DFT results

PBEsol ΔSCF on r²SCAN+rVV10 geometries predicts that a C atom (in C2H5; bonded to 3 H and C) of reacted RuCpEt(CO)2 (split into C7H5O2Ru (on Ru) and C2H5 (on Ru)) on (2×2)-O/Ru(0001) (0.25 ML, hcp hollow) (coverage 0.99 per nm²) (remark: not checked against measurements; other products may be lower) has a core-level C 1s binding-energy shift (relative to C bonded to 3 H and C in gaseous RuCpEt(CO)2, after adding the adsorbate-free surface's work function) of -0.66 eV.
HSE06 ΔSCF on r²SCAN+rVV10 geometries gives a C atom (in C6H16HfN2; bonded to 3 H and C; one of 2 alike) of the adsorbed product of the step O-H* + O-Hf(NEtMe)3* → (O)2Hf(NEtMe)2* + HNEtMe (earlier: Hf(NEtMe)4 binds at O-H and loses NEtMe as HNEtMe) on hydroxylated monoclinic HfO2(001), with 7.6 bridging OH per nm² (coverage 0.95 per nm²) (remark: not checked against measurements; the product may have lower forms) a shift in C 1s binding energy from that of C bonded to 3 H and another C in tetrakis(ethylmethylamino)hafnium vapour of -0.54 eV.